{"formula": "pristine Co(0001)", "case": "surface Co atom (bonded to 9 Co, and to 2 C of the adsorbate; 0.1 Å above the adsorbate-free surface's top heavy atom) beside the adsorbed product of the step aniline → NHPh* + H* (aniline dissociates at a bond to H), adsorption density 1.19 nm⁻²", "xc": "r2SCAN+rVV10", "remark": "the product may have lower forms", "shortest Co–Co bond [Å]": 2.43, "largest bonded Co–Co distance [Å]": 2.58, "length of the shortest cobalt–carbon bond to the adsorbate [Å]": 2.03, "longest surface–adsorbate Co–C bond [Å]": 2.30}